Calculated properties

Calculations on an O atom (bonded to 2 In and 2 Zn; 3.42 Å from the defect) at interstitial H (charge -1; as a hydroxyl; nearest metals Zn at 2.5 Å, Zn at 2.6 Å, Zn at 2.6 Å, In at 2.7 Å and In at 2.7 Å) in a-In-Zn-O (cation ratio In:Zn = 1:2) with r2SCAN (remark: such values missed their lab check; a learned potential made the glass; it may ionize in a larger cell; metals trap two of the electrons, and in HSE06 such forms are almost never as stable as charge +1; includes a lasting rearrangement of the glass) yield an oxygen-17 quadrupolar coupling C_Q of 1.25 MHz and a quadrupole asymmetry parameter η of 0.43.

With r2SCAN, we obtain for an O atom (bonded to 4 In; 3.93 Å from the defect) at an O vacancy (charge +2; the missing O was bonded to 3 In; nearest metals In at 1.9 Å, In at 2.2 Å, In at 2.5 Å, In at 3.0 Å and In at 3.2 Å) in a-In-Zn-O (cation ratio In:Zn = 2:1) (remark: such values missed their lab check; a learned potential made the glass) an oxygen-17 quadrupolar coupling C_Q of 2.38 MHz and a quadrupole asymmetry parameter η of 0.75.